formula & space group & system & theory & remark & energy change ΔE on forming the pair from isolated defects [eV] \\
\hline
Rh$_{6}$Sn$_{6}$SbS$_{5}$ & #2 & middle pair & mBEEF & doubtful: it includes the strain energy of another functional's geometry & 0.222 \\
Ba$_{4}$Te$_{2}$PS$_{7}$ & #8 & middle pair & r²SCAN+rVV10 & doubtful: the reference from which the result counts may be unsound & -0.800 \\
Ta$_{9}$As$_{2}$Te$_{16}$ & #1 & far pair & rMS-RPBEl & doubtful: it includes the strain energy of another functional's geometry & 0.364 \\
Rb$_{4}$Ag$_{2}$As$_{2}$SeS$_{7}$ & #1 & far pair & r2SCAN & - & -0.011 \\
YTa$_{7}$Se$_{4}$ & #38 & middle pair & r²SCAN+D3(BJ) & doubtful & 0.131 \\
WV$_{2}$O$_{5}$N & #35 & close pair & HSE06 & doubtful: it includes the strain energy of another functional's geometry & 0.079 \\
Ta8CaPd7 & Cm & middle pair & HSE06 & doubtful: it includes the strain energy of another functional's geometry & -0.422 \\
CaPb7Se8 & P4/mmm & far pair & r2SCAN & - & -0.029 \\
Ba$_{4}$BO$_{7}$ & #1 & far pair & MACE-MPA-0+D3(BJ) (machine-learned potential) & doubtful: the cell, or its vacuum, may be too small for this result & 0.272 \\
Sn$_{6}$Ge$_{14}$As & #1 & far pair & vdW-DF-cx & doubtful: it includes the strain energy of another functional's geometry & 0.269 \\
Cd$_{5}$RuTe$_{6}$ & #1 & close pair & HSE06 & doubtful: it includes the strain energy of another functional's geometry & -0.723 \\
Bi$_{2}$CN$_{17}$ & #1 & close pair & PET-OMat-S+D3(BJ) (machine-learned potential) & - & -1.170 \\
Y$_{6}$Sc$_{6}$ON$_{11}$ & #1 & far pair & mBEEF & doubtful: it includes the strain energy of another functional's geometry & 0.092 \\
Ti$_{5}$NbNi$_{6}$Ag$_{3}$ & #8 & close pair & LDA & doubtful: it includes the strain energy of another functional's geometry & 0.026 \\
CaLa13Zr2 & P4/mmm & far pair & r2SCAN & doubtful & -0.087 \\
Ag$_{4}$Zn$_{2}$Sn$_{2}$S$_{2}$Te$_{5}$I & #1 & close pair & r²SCAN+D3(BJ) & doubtful & -0.632 \\